1. beta-FeBiO3 in #62: PBEsol (remark: not the ground state) lattice constant a 5.534 Å, b lattice parameter 7.639 Å, cell parameter along the c axis 5.373 Å, crystal density 9.149 g/cm³, average nearest-neighbor distance ⟨d_NN⟩ 2.042 Å, closest atom–atom distance 1.959 Å [measured: FeBiO3 (perovskite, R3c): density 8.331 g/cm³ (from unit-cell volume)]
2. Zr3HfS7Se in #156: optB88-vdW calculated maximum bandgap in the neighbourhood of the Fermi energy 0.517 eV, calculated energy gap between occupied and unoccupied states 0.517 eV
3. In2Ga2Se3Te, neutral Se vacancy (site 2 of 3) in a sheet, 32-atom cell, from the pure elements: vdW-DF2 (remark: doubtful: it includes the strain energy of another functional's geometry) energy of formation 1.2 eV
4. IrLaCaSr2 in #123: HISS DOS within ~0.4 eV of E_F 0.607 states/eV per atom
5. Fe2SrNAs in #63, Ni_{As} defect, 1-in-6 replacement: PBEsol (remark: doubtful: the cells may be in different spin or electronic states, so their differences needn't come from the stated change) ΔE_sub 2.1 eV
6. Ga3NAs2 in #20, Pb_{Ga} defect (next to 2 N), 1-in-12 replacement: r2SCAN ΔE_sub 2.0 eV
7. BiSnAuNi(11-20) surface in #156, 4.2 Å thick layer: r2SCAN E_surf 0.6 J/m^2
8. CeNaSe2(11-20) surface in #166, 12.7 Å thick layer: HSE06 net spin moment 0.2 μB/atom
9. Ti3Ta2C5 in #71: PET-OMat-S (machine-learned potential) lowest optical-branch frequency at the BZ center (negative for an imaginary mode) 103.8 cm⁻¹
10. LiBrF4 in #82: AM05 relative permittivity ε_r (electronic contribution, averaged over directions) 2.153, n_avg (long-wavelength limit, mean over directions) 1.467
11. ZrHfS2Se2, As_{S} defect (next to 2 Hf and 1 Zr) in a sheet, 1-in-12 replacement: PBEsol (remark: doubtful) workfunction 5.9 eV
12. Pt5Zr in #10: PBEsol atomic volume 16 A^3/atom